Computed values

When Sc3Bi2SbO12 (P2/c) (gap: HSE06, wavelength: 589, thickness: 500) is calculated with an independent-particle absorption spectrum with spin-orbit coupling (r2SCAN, with HSE06's shift), the calculated height of the onset of absorption above the band gap with spin-orbit coupling is 0.12 eV, the refractive index at 589 nm with spin-orbit coupling is 2.21 and the birefringence at 589 nm with spin-orbit coupling is 0.085.
When Al5Mg3BiTe9 (P1) (gap: HSE06, wavelength: 589, thickness: 500) is calculated with an independent-particle absorption spectrum with spin-orbit coupling (r2SCAN, with HSE06's shift), the calculated height of the onset of absorption above the band gap with spin-orbit coupling is 0.15 eV, the refractive index at 589 nm with spin-orbit coupling is 3.08 and the birefringence at 589 nm with spin-orbit coupling is 0.116.